DFT (PBEsol) predicts that half-Heusler PtMgSb (+1% isotropic strain within the (110) plane) has a minimum optical phonon frequency ω_min at the Γ point (imaginary modes negative) of 131.4 1/cm. DFT (PBEsol) predicts that ordered Rb0.5Li0.5Br [#71] (uniaxially strained by +1.5% along [100]) has a minimum optical phonon frequency ω_min at the Γ point (imaginary modes negative) of 22.29 1/cm, a mean high-frequency relative permittivity of 2.805 and a polarization-averaged long-wavelength refractive index of 1.675. hybrid DFT (HSE06) gives Au4Mn [#87] a minimum optical phonon frequency ω_min at the Γ point (imaginary modes negative) of 63.43 1/cm. hybrid DFT (HSE06) gives PdAu2Zn2 [R-3m] (at 4.5 GPa) a minimum optical phonon frequency ω_min at the Γ point (imaginary modes negative) of 102.0 1/cm. DFT (r2SCAN) predicts that Sc4CdP4S [#160] has a minimum optical phonon frequency ω_min at the Γ point (imaginary modes negative) of 30.11 1/cm. MACE-MPA-0+D3(BJ) (machine-learned potential) predicts that Sb2Se2Te [R-3m] has a minimum optical phonon frequency ω_min at the Γ point (imaginary modes negative) of 61.17 1/cm. DFT (r2SCAN) gives YbTl2Cl4 [#139] a minimum optical phonon frequency ω_min at the Γ point (imaginary modes negative) of -30.82 1/cm. N12 predicts that HgCdSeTe [#6] (uniaxially strained by -1.6% along [001]) has a minimum optical phonon frequency ω_min at the Γ point (imaginary modes negative) of 21.56 1/cm. DFT (PBEsol) predicts that GaHf2C [#194] has a minimum optical phonon frequency ω_min at the Γ point (imaginary modes negative) of 52.69 1/cm. DFT (r2SCAN) gives Hg2PbGeP4 [I-4] a minimum optical phonon frequency ω_min at the Γ point (imaginary modes negative) of 34.67 1/cm. hybrid DFT (HSE06) predicts that Ta2Ti2Ir3Rh [Fmmm] has a minimum optical phonon frequency ω_min at the Γ point (imaginary modes negative) of -41.00 1/cm. DFT (PBEsol) gives Cu2PdFe [#99] (uniaxially strained by +2% along [100]) a minimum optical phonon frequency ω_min at the Γ point (imaginary modes negative) of 125.0 1/cm. DFT (r2SCAN) predicts that MgCuCaSi2 [#119] has a minimum optical phonon frequency ω_min at the Γ point (imaginary modes negative) of 130.6 1/cm. DFT (PBEsol) gives InPd3Ca2 [#166] a minimum optical phonon frequency ω_min at the Γ point (imaginary modes negative) of 76.56 1/cm. DFT (r2SCAN) gives CrV3Ti2 [#166] a minimum optical phonon frequency ω_min at the Γ point (imaginary modes negative) of 145.6 1/cm. PET-OMAD-S+D3(BJ) (machine-learned potential) predicts that InAg2AlO4 [#164] has a minimum optical phonon frequency ω_min at the Γ point (imaginary modes negative) of 24.55 1/cm, a mean κ_lat (T = 300 K) of 14.37 W/mK, a 300 K lattice thermal conductivity (LTC) transverse to the c axis of 15.63 W/mK, a κL along the c axis at room temperature of 11.85 W/mK and a mean κ_lat of the monoisotopic crystal at room temperature of 14.46 W/mK. DFT (PBEsol) gives AlIrOsHf [#216] a minimum optical phonon frequency ω_min at the Γ point (imaginary modes negative) of 174.5 1/cm. DFT (PBEsol) gives PtRh5 [#123] (with the lattice vectors of Pd5Pt) a minimum optical phonon frequency ω_min at the Γ point (imaginary modes negative) of 77.43 1/cm. DFT (PBEsol) gives SnAgNaMgS4 [#82] (uniaxially strained by +0.8% along [001]) a minimum optical phonon frequency ω_min at the Γ point (imaginary modes negative) of 48.18 1/cm, a mean high-frequency relative permittivity of 5.636 and a polarization-averaged long-wavelength refractive index of 2.374. DFT (PBEsol) predicts that zinc selenide [#160] has a minimum optical phonon frequency ω_min at the Γ point (imaginary modes negative) of 32.25 1/cm. DFT (PBEsol) gives 8H-silicon carbide (P = 5 GPa) a minimum optical phonon frequency ω_min at the Γ point (imaginary modes negative) of 109.9 1/cm, a mean κ_lat (T = 300 K) of 392.3 W/mK, a 300 K lattice thermal conductivity (LTC) transverse to the c axis of 442.4 W/mK, a κL along the c axis at room temperature of 292.1 W/mK and a mean κ_lat of the monoisotopic crystal at room temperature of 448.7 W/mK. Measurements on SiC (4H, P63mc) find a thermal conductivity of 4.9 W/(cm K) (very high purity, lightly n-type). Measurements on SiC (6H, P63mc) at ambient pressure find a thermal conductivity of 273 W/(m K) (single crystal, along c, 300 K, semi-insulating). Measurements on SiC (α, P63mc) at ambient pressure find a thermal conductivity of 490 W/(m K) (in the basal plane). HISS gives ZrAg3KSe4 [#215] (uniaxially strained by -0.8% along [110]) a minimum optical phonon frequency ω_min at the Γ point (imaginary modes negative) of 39.31 1/cm. hybrid DFT (HSE06) predicts that Hf5Pt3 [P-4m2] has a minimum optical phonon frequency ω_min at the Γ point (imaginary modes negative) of 57.48 1/cm. DFT (r2SCAN) predicts that ordered Zn0.5Hg0.5Se [#8] (uniaxially strained by -1% along [001]) has a minimum optical phonon frequency ω_min at the Γ point (imaginary modes negative) of 16.95 1/cm.